formula & symmetry & method & result \\
\hline
Sc6ZnIn & P4/mmm & DFT (r2SCAN) & unscreened free-carrier plasma energy ħω_p 2.48 eV; minimum unscreened plasma energy over polarizations 2.33 eV; energy of the lowest plasmon mode 12.97 eV; −ε′/ε″ (633 nm) 0.49; solar absorptance of an opaque sample 43 %; daylight transmittance of a 10 nm film 39 % \\
Sr$_{2}$RhSb$_{2}$ & C2/m & r²SCAN+rVV10 & unscreened free-carrier plasma energy ħω_p 2.89 eV; minimum unscreened plasma energy over polarizations 1.99 eV; energy of the lowest plasmon mode 12.81 eV; solar absorptance of an opaque sample 55 %; daylight transmittance of a 10 nm film 44 %; hyperbolic bandwidth 0.00 eV \\
Y3PtGa3Sn2 & P-62m & DFT (r2SCAN) & unscreened free-carrier plasma energy ħω_p 3.68 eV; minimum unscreened plasma energy over polarizations 3.53 eV; energy of the lowest plasmon mode 14.17 eV; solar absorptance of an opaque sample 46 %; daylight transmittance of a 10 nm film 17 %; hyperbolic bandwidth 0.00 eV \\
LaSnO & P4/nmm & DFT (r2SCAN) & unscreened free-carrier plasma energy ħω_p 4.43 eV; minimum unscreened plasma energy over polarizations 1.21 eV; energy of the lowest plasmon mode 13.22 eV; onset of interband transitions 0.32 eV; −ε′/ε″ (633 nm) 0.04; solar absorptance of an opaque sample 49 % \\
Sc$_{4}$MgSnC$_{2}$ & P$\bar{6}$m2 & DFT (r2SCAN) & unscreened free-carrier plasma energy ħω_p 3.12 eV; minimum unscreened plasma energy over polarizations 0.49 eV; energy of the lowest plasmon mode 12.97 eV; −ε′/ε″ (633 nm) 0.10; solar absorptance of an opaque sample 47 %; daylight transmittance of a 10 nm film 38 % \\
Ti$_{2}$WAl & P4/mmm & DFT (r2SCAN) & unscreened free-carrier plasma energy ħω_p 4.12 eV; minimum unscreened plasma energy over polarizations 3.41 eV; energy of the lowest plasmon mode 19.28 eV; solar absorptance of an opaque sample 45 %; daylight transmittance of a 10 nm film 16 %; hyperbolic bandwidth 0.00 eV \\
Nb$_{2}$ZnC & P6$_{3}$/mmc & DFT (r2SCAN) & unscreened free-carrier plasma energy ħω_p 2.47 eV; energy of the lowest plasmon mode 18.41 eV; solar absorptance of an opaque sample 45 %; daylight transmittance of a 10 nm film 26 %; hyperbolic bandwidth 0.00 eV; average interband contribution to Im(ε) in the 800–2500 nm range 39 \\
CaPd$_{5}$B$_{2}$ & Immm & DFT (r2SCAN) & unscreened free-carrier plasma energy ħω_p 4.25 eV; minimum unscreened plasma energy over polarizations 3.55 eV; −ε′/ε″ (633 nm) 0.18; solar absorptance of an opaque sample 41 %; daylight transmittance of a 10 nm film 22 %; hyperbolic bandwidth 0.00 eV \\
Ga & P$\bar{1}$ & DFT (r2SCAN) & unscreened free-carrier plasma energy ħω_p 10.81 eV; minimum unscreened plasma energy over polarizations 10.06 eV; energy of the lowest plasmon mode 13.76 eV; −ε′/ε″ (633 nm) 1.0; solar absorptance of an opaque sample 14 %; daylight transmittance of a 10 nm film 7 % \\
Y$_{2}$In$_{3}$Si$_{2}$ & C2/m & DFT (r2SCAN) & unscreened free-carrier plasma energy ħω_p 4.30 eV; minimum unscreened plasma energy over polarizations 3.81 eV; energy of the lowest plasmon mode 13.41 eV; −ε′/ε″ (633 nm) 0.08; solar absorptance of an opaque sample 37 %; daylight transmittance of a 10 nm film 16 % \\
Ca3PtGa3Ge2 & P-62m & DFT (r2SCAN) & unscreened free-carrier plasma energy ħω_p 3.41 eV; minimum unscreened plasma energy over polarizations 2.97 eV; energy of the lowest plasmon mode 14.05 eV; solar absorptance of an opaque sample 47 %; daylight transmittance of a 10 nm film 17 %; hyperbolic bandwidth 0.00 eV \\
Sr$_{3}$Ru$_{4}$Sn$_{4}$ & I$\bar{4}$3m & DFT (r2SCAN) & unscreened free-carrier plasma energy ħω_p 2.11 eV; energy of the lowest plasmon mode 12.11 eV; −ε′/ε″ (633 nm) 0.00; solar absorptance of an opaque sample 50 %; daylight transmittance of a 10 nm film 36 %; average interband contribution to Im(ε) in the 800–2500 nm range 28 \\
BaSrPt$_{2}$ & P$\bar{6}$m2 & DFT (r2SCAN) & unscreened free-carrier plasma energy ħω_p 1.86 eV; minimum unscreened plasma energy over polarizations 1.52 eV; energy of the lowest plasmon mode 7.81 eV; solar absorptance of an opaque sample 58 %; daylight transmittance of a 10 nm film 56 %; hyperbolic bandwidth 0.00 eV \\
Y4CS3 & Cmmm & DFT (r2SCAN) & unscreened free-carrier plasma energy ħω_p 3.73 eV; minimum unscreened plasma energy over polarizations 3.63 eV; energy of the lowest plasmon mode 17.38 eV; solar absorptance of an opaque sample 55 %; daylight transmittance of a 10 nm film 67 %; hyperbolic bandwidth 0.00 eV \\
L21 Ni$_{2}$CuSb & - & DFT (r2SCAN) & unscreened free-carrier plasma energy ħω_p 6.68 eV; solar absorptance of an opaque sample 41 %; daylight transmittance of a 10 nm film 36 %; average interband contribution to Im(ε) in the 800–2500 nm range 4.3 \\
Pd$_{6}$Zn & R$\bar{3}$m & DFT (r2SCAN) & unscreened free-carrier plasma energy ħω_p 4.51 eV; minimum unscreened plasma energy over polarizations 4.35 eV; −ε′/ε″ (633 nm) 0.57; solar absorptance of an opaque sample 30 %; daylight transmittance of a 10 nm film 26 %; hyperbolic bandwidth 0.00 eV \\
NiCu$_{4}$Au & C2/m & DFT (r2SCAN) & unscreened free-carrier plasma energy ħω_p 6.37 eV; minimum unscreened plasma energy over polarizations 6.14 eV; −ε′/ε″ (633 nm) 0.69; solar absorptance of an opaque sample 30 %; daylight transmittance of a 10 nm film 27 %; hyperbolic bandwidth 0.00 eV \\
AuAsTe$_{2}$ & P4/mmm & r²SCAN+rVV10 & unscreened free-carrier plasma energy ħω_p 9.09 eV; energy of the lowest plasmon mode 17.05 eV; −ε′/ε″ (633 nm) 1.1; solar absorptance of an opaque sample 14 %; daylight transmittance of a 10 nm film 19 %; hyperbolic bandwidth 0.00 eV \\
Hf$_{2}$Sb & I4/mmm & DFT (r2SCAN) & unscreened free-carrier plasma energy ħω_p 3.36 eV; minimum unscreened plasma energy over polarizations 3.27 eV; energy of the lowest plasmon mode 18.04 eV; solar absorptance of an opaque sample 48 %; daylight transmittance of a 10 nm film 18 %; hyperbolic bandwidth 0.00 eV \\
Ni$_{2}$IrPd & R$\bar{3}$m & DFT (r2SCAN) & unscreened free-carrier plasma energy ħω_p 5.60 eV; minimum unscreened plasma energy over polarizations 4.33 eV; −ε′/ε″ (633 nm) 0.77; solar absorptance of an opaque sample 24 %; daylight transmittance of a 10 nm film 18 %; hyperbolic bandwidth 0.00 eV \\
MgVB$_{3}$ & Cmcm & DFT (r2SCAN) & unscreened free-carrier plasma energy ħω_p 3.04 eV; minimum unscreened plasma energy over polarizations 1.76 eV; energy of the lowest plasmon mode 21.64 eV; solar absorptance of an opaque sample 48 %; daylight transmittance of a 10 nm film 24 %; hyperbolic bandwidth 0.00 eV \\
ZrTa$_{5}$Ru$_{6}$ & P2/m & DFT (r2SCAN) & unscreened free-carrier plasma energy ħω_p 4.39 eV; minimum unscreened plasma energy over polarizations 3.54 eV; energy of the lowest plasmon mode 16.36 eV; solar absorptance of an opaque sample 42 %; daylight transmittance of a 10 nm film 18 %; hyperbolic bandwidth 0.00 eV \\
MgMo$_{4}$Rh$_{5}$ & P4/mmm & DFT (r2SCAN) & unscreened free-carrier plasma energy ħω_p 6.33 eV; minimum unscreened plasma energy over polarizations 5.05 eV; energy of the lowest plasmon mode 10.19 eV; −ε′/ε″ (633 nm) 0.11; solar absorptance of an opaque sample 31 %; daylight transmittance of a 10 nm film 10 % \\
Cr2RhB2 & Immm & DFT (r2SCAN) & unscreened free-carrier plasma energy ħω_p 2.38 eV; minimum unscreened plasma energy over polarizations 2.03 eV; energy of the lowest plasmon mode 23.60 eV; solar absorptance of an opaque sample 45 %; daylight transmittance of a 10 nm film 13 %; hyperbolic bandwidth 0.00 eV \\
Ba$_{3}$Ga$_{2}$Al$_{4}$ & C2/m & DFT (r2SCAN) & unscreened free-carrier plasma energy ħω_p 2.80 eV; minimum unscreened plasma energy over polarizations 1.95 eV; energy of the lowest plasmon mode 10.53 eV; solar absorptance of an opaque sample 51 %; daylight transmittance of a 10 nm film 28 %; hyperbolic bandwidth 0.00 eV \\
Pd$_{6}$CuSn & P4/mmm & DFT (r2SCAN) & unscreened free-carrier plasma energy ħω_p 4.97 eV; minimum unscreened plasma energy over polarizations 4.80 eV; −ε′/ε″ (633 nm) 0.35; solar absorptance of an opaque sample 34 %; daylight transmittance of a 10 nm film 24 %; hyperbolic bandwidth 0.00 eV \\
MoPd$_{4}$Pt$_{3}$ & Pmmn & DFT (r2SCAN) & unscreened free-carrier plasma energy ħω_p 3.31 eV; minimum unscreened plasma energy over polarizations 3.08 eV; −ε′/ε″ (633 nm) 0.59; solar absorptance of an opaque sample 26 %; daylight transmittance of a 10 nm film 11 %; hyperbolic bandwidth 0.00 eV \\
Ca2PtGe3 & P6/mmm & DFT (r2SCAN) & unscreened free-carrier plasma energy ħω_p 3.32 eV; minimum unscreened plasma energy over polarizations 2.99 eV; energy of the lowest plasmon mode 1.33 eV; photon-energy span of the clear window above the plasmon 0.31 eV; solar absorptance of an opaque sample 52 %; daylight transmittance of a 10 nm film 25 % \\
HfMoGa & Imma & DFT (r2SCAN) & unscreened free-carrier plasma energy ħω_p 4.31 eV; minimum unscreened plasma energy over polarizations 4.24 eV; energy of the lowest plasmon mode 18.50 eV; −ε′/ε″ (633 nm) 0.00; solar absorptance of an opaque sample 41 %; daylight transmittance of a 10 nm film 19 % \\
MgIr2Ge & Fm-3m & DFT (r2SCAN) & unscreened free-carrier plasma energy ħω_p 3.03 eV; energy of the lowest plasmon mode 19.84 eV; solar absorptance of an opaque sample 46 %; daylight transmittance of a 10 nm film 26 %; average interband contribution to Im(ε) in the 800–2500 nm range 41 \\
NiIr$_{4}$Ga$_{5}$ & P4/mmm & DFT (r2SCAN) & unscreened free-carrier plasma energy ħω_p 4.31 eV; minimum unscreened plasma energy over polarizations 3.93 eV; energy of the lowest plasmon mode 20.06 eV; −ε′/ε″ (633 nm) 0.03; solar absorptance of an opaque sample 44 %; daylight transmittance of a 10 nm film 32 % \\
Ba2PdCmO6 & Fm-3m & DFT (r2SCAN) & unscreened free-carrier plasma energy ħω_p 2.32 eV; energy of the lowest plasmon mode 12.13 eV; solar absorptance of an opaque sample 70 %; daylight transmittance of a 10 nm film 82 %; average interband contribution to Im(ε) in the 800–2500 nm range 6.3 \\